Simulation summary

| crystal | space group | system | measured | functional | result |
|---|---|---|---|---|---|
| Cs1 Sb1 (011) surface | P212121, orthorhombic | - | - | r2SCAN+rVV10 | γ_surf 0.21 J m-2 |
| Hf2 O1 Zr2 (111) surface | P4/mmm, tetragonal | slab: large | - | r2SCAN meta-GGA | r²SCAN adsorption energy of S -3.90 eV |
| β-TaON | P21/c | gap: G0W0, wavelength: 589, thickness: 500 | - | an independent-particle absorption spectrum (r2SCAN, shifted to G0W0's gap) | calculated energy of the absorption threshold above the fundamental gap 0.30 eV; index of refraction at 589 nm 2.84; Δn at 589 nm 0.250 |
| Ca3Ti2O7 | Cmc21 | (110) surface, against: water | - | band alignment (HSE06, as a correction to r2SCAN+rVV10) | HER driving force of conduction-band electrons at pH 7 from HSE06 1.21 eV; OER driving force of photogenerated holes at pH 7 from HSE06 1.62 eV; limiting driving force for water splitting at pH 7 (HSE06) 1.21 eV |
| chalcopyrite CuInTe2 | - | V_{Cu}⁰ center | - | r2SCAN meta-GGA | M_tot(with vacancy) − M_tot(pristine) 0.00 Bohr magnetons |
| MgZn3O4 | Cm | - | - | an optimally tuned hybrid (PBE-based) | tuned short-range Hartree–Fock exchange fraction 31.6 %; position variance ⟨r²⟩ − ⟨r⟩² of the tuning Wannier function 0.87 Å² |
| Ge1 Sc4 Se3 | I4/mmm, tetragonal | V_{Sc}⁰ center | - | r2SCAN+rVV10 | M_tot(with vacancy) − M_tot(pristine) 0.00 Bohr magnetons |
| Co6 Fe1 Ga5 (010) surface | Cmmm, orthorhombic | - | - | r2SCAN meta-GGA | ΔE_ads of undissociated N2 at the r²SCAN level -0.44 eV |
| Co4 Mn1 Si2 V1 | R-3m, rhombohedral | - | - | r2SCAN meta-GGA | compression modulus 232 GPa |
| BiTaO4 | P-1 | - | BiTaO4 (phase not stated): density = 9.149 g/cm³ (from XRD lattice parameters) | r2SCAN meta-GGA | ρ 9.22 g/cc; formation energy ΔEcp relative to the most competing phases 9 meV/atom; cohesive energy Ec 6.02 eV/atom |
| Pt11 S24 Si1 | R-3, rhombohedral | - | - | rev-vdW-DF2 | ρ 7.34 g/cc; formation energy ΔEcp relative to the most competing phases 4 meV/atom |
| double perovskite Ca2MgTeO6 | - | - | - | r2SCAN+rVV10 | magnetic moment per atom 0.00 μB/atom |